Calculations on K<sub>2</sub>MgHF<sub>3</sub> [Immm, orthorhombic] with r²SCAN yield a nearest-neighbour Mg–H distance of 1.95 angstrom, a nearest-neighbour Mg–F distance of 1.99 angstrom and a nearest-neighbour K–F distance of 2.64 angstrom.
With r²SCAN, we obtain for Sr2IrIn2 [C2/m] a nearest-neighbour Ir–In distance of 2.70 angstrom and a nearest-neighbour Sr–Ir distance of 3.24 angstrom.
Calculations on HgGa2Se2S2 [C2] with r2SCAN+rVV10 yield a nearest-neighbour Ga–S distance of 2.28 angstrom, a nearest-neighbour Ga–Se distance of 2.41 angstrom and a nearest-neighbour Hg–S distance of 2.57 angstrom.
Calculations on the sodium calcium chloride Na<sub>4</sub>CaCl<sub>6</sub> [Cmcm, orthorhombic] with r²SCAN yield a nearest-neighbour Na–Cl distance of 2.73 angstrom and a nearest-neighbour Ca–Cl distance of 2.74 angstrom.